DFT results

The reaction EtI → C2H4* + I* + H* (in which further bonds part too; EtI = iodoethane) on clean (0001) surface of ruthenium (1.01 nm² cell) was studied in optB88-vdW//r2SCAN+rVV10 (remark: not checked against measurements; other bonds change too), where its ΔE_r for forming the adsorbed products from the non-interacting reactants, with the surface annealed equals -3.15 eV.